Within GFN1-xTB (tight binding), Nb9SeS8 (R3m) (close pair) (remark: doubtful: it relaxed to a cell whose proportions differ from the given one's by over 8%) is found to have a density of states within about 0.4 eV of the Fermi level of 1.509 states/eV per atom.

Within PBEsol, HfTa6Mo2 (C2/m) is found to have a volume of 17.4 Å³ per atom.

The neutral Zn vacancy (V_{Zn}) (4-fold site) in LaZn3Si (#107) (25-atom cell, chemical potentials of the pure elements) was studied in PET-OMAD-S (machine-learned potential), where its defect formation energy equals 1.16 eV.

Within TM, a (11-20) slab of CrIr (#187) (d_slab = 6.6 Å) is found to have a calculated band gap of 0.00 eV.

Within r2SCAN+rVV10, a (100) slab of BaPdO3 (#12) (d_slab = 14.6 Å) is found to have an electron affinity of 2.28 eV.

Ti4NbAl5 (#8) was studied in r²SCAN, where its density of states within about 0.4 eV of the Fermi level equals 0.711 states/eV per atom.

Neutral interstitial C (C_{i}) in BaAu3Si (#107) (25-atom cell, chemical potentials of the pure elements) was studied in HSE06 (remark: doubtful: it includes the strain energy of another functional's geometry), where its defect formation energy equals 4.89 eV.

Within SevenNet-l3i5 (machine-learned potential), Sc3SbTe2 (#15) is found to have a volume of 25.5 Å³ per atom.

A (100) slab of Cs2NiBr5 (#107) (d_slab = 11.3 Å) was studied in r2SCAN+rVV10, where its net moment equals 0.12 μB per atom.

Within r²SCAN, a (11-20) slab of CaPdCuZn (#160) (d_slab = 8.5 Å) is found to have a work function of 3.85 eV.

Within r²SCAN, a (110) slab of ZrNiGe half-Heusler (d_slab = 6.2 Å) is found to have a mean distance to the nearest neighbour of 2.452 Å, a distance between the film's outermost nuclei of 4.143 Å and a shortest distance between two atoms of 2.429 Å.

Within HSE06, Ba3MoO6 (C2/m) is found to have a lattice constant a of 10.48 Å, a lattice constant b of 6.089 Å, a lattice constant c of 6.280 Å, a density of 5.992 g/cm³, a mean distance to the nearest neighbour of 2.134 Å and a β of the conventional cell of 123.3 °.

PbSnSSe (#6) was studied in LDA, where its mean electron mass equals 0.18 electron masses.

CaAg2Sn2 (#69) was studied in vdW-DF, where its density of states within about 0.4 eV of the Fermi level equals 0.369 states/eV per atom.

Within r²SCAN, a neutral Ge interstitial (Ge_{i}) in SnGeO4 (#12) (36-atom cell, chemical potentials of the pure elements) is found to have a defect formation energy of -0.18 eV.

The neutral Se vacancy (V_{Se}) (next to 2 Sn and 1 Ti) in TiSn2PtSe8 (#10) (24-atom cell, chemical potentials of the pure elements) was studied in PET-OMat-S (machine-learned potential) (remark: doubtful: it includes the strain energy of another functional's geometry), where its defect formation energy equals 0.77 eV.

Neutral antisite Au on the Ge sublattice (Au_{Ge}) (site 2 of 3) in La2MnAu3Ge4 (#115) (30-atom cell, chemical potentials of the pure elements) was studied in SevenNet-l3i5 (machine-learned potential), where its defect formation energy equals 0.00 eV.

WMo3S6Se2 (Imm2) was studied in evGW@r2SCAN, where its calculated widest gap near the Fermi level equals 1.272 eV and its calculated gap between filled and empty levels equals 1.272 eV.

S substituting for As in In4P3As (Pmm2) (1 in 4) was studied in HSE06, where its calculated widest gap near the Fermi level equals 0.979 eV and its calculated gap between filled and empty levels equals 0.000 eV.

Within LDA, Ti substituting for Ta (5-fold site) in KTaO3 (C2/m) (12.5% Ti) is found to have a calculated widest gap near the Fermi level of 3.393 eV and a calculated gap between filled and empty levels of 0.073 eV. As measured, undoped KTaO3 (Pm-3m) has a band gap of 3.4 eV.

Within vdW-DF3-opt2, a (11-20) surface slab of BaSrCu2Si2 (approx. thickness 8 Å, La instead of the outermost Ba) is found to have a density of states within about 0.2 eV of the Fermi level of 0.774 states/eV per atom.

Within HISS+SOC, half-Heusler LiZnAs (#216) is found to have a calculated smallest direct gap of 1.786 eV. When it is measured, the band gap is 1.5 eV (direct).

Within PBEsol, In6P2As3Sb (#10) is found to have an energy of formation of -0.02 eV per atom.

Within PBEsol, Co2Zn2Ga (#127) (remark: without LO-TO splitting) is found to have a top optical phonon of 341 cm⁻¹.